{"compound": "TiSiP", "space_group": "P4/nmm", "system": "+1.5% uniaxial strain along [110]", "method": "r²SCAN", "computed band-gap energy [eV]": 0.00}
{"compound": "ordered In0.5Ga0.5P", "space_group": "R3m", "system": "ordered, space group R3m, 38% unlike pairs", "method": "GGA-PBEsol", "computed band-gap energy [eV]": 0.67, "experimental value": "In0.5Ga0.5P (phase not stated): band gap 1.8 eV"}
{"compound": "manganese monoboride", "space_group": "Cmcm", "system": "+1.6% equibiaxial strain in (010), other strain components zero", "method": "HISS", "computed band-gap energy [eV]": 0.00, "experimental value": "unstrained MnB (Pnma): band gap 0 eV (a metal, no gap)"}
{"compound": "ordered Cd0.8Hg0.2Te0.4Se0.6", "space_group": "Cm", "method": "B1WC", "computed band-gap energy [eV]": 0.59}
{"compound": "FeGe2F6", "space_group": "P-1", "system": "-3% biaxial strain in the (001) plane, other dimensions held", "method": "HSE", "computed band-gap energy [eV]": 3.08}
{"compound": "Pd6AuCu intermetallic", "space_group": "P4/mmm", "method": "GGA-PBEsol", "computed band-gap energy [eV]": 0.00}
{"compound": "WCa2SeO8", "space_group": "P2/c", "system": "+2.25% [100] uniaxial strain, lateral dimensions fixed", "method": "HSE", "computed band-gap energy [eV]": 5.81}
{"compound": "Pt5LiAg2 intermetallic", "space_group": "I4/mmm", "system": "(001)-plane biaxial strain: -3%", "method": "r²SCAN", "computed band-gap energy [eV]": 0.00}